Calculated properties

rVV10 predicts that LuScTe2BrCl [Pmm2, #25] (+1.5% biaxial strain parallel to (001)) (remark: without LO-TO splitting) has a highest phonon wavenumber at q = 0 (without LO–TO splitting) of 252 cm⁻¹.
DFT-PBEsol predicts that the Nb-Au compound NbAu3 [P4/nmm, #129] (remark: without LO-TO splitting) has a highest phonon wavenumber at q = 0 (without LO–TO splitting) of 175 cm⁻¹.